Simulation summary

Crystal	System	Method	Remark	ΔE relative to the polar Pca2_1 film [meV per formula unit]
antipolar orthorhombic (Pbca) HfO2	clamped to the polar phase's (001) plane at 0% biaxial strain, in its own lowest orientation	r2SCAN+rVV10	not checked against measurements	-18.6
P42/nmc tetragonal ZrO2, Mg on 3.12% of cation sites, compensating O vacancies on 1.56% of O sites	on a (001) polar-phase template at -1% epitaxial strain, in its own energetically favored orientation, one Zr31MgO63 quasirandom configuration	r2SCAN+rVV10	this method missed its lab check	15.2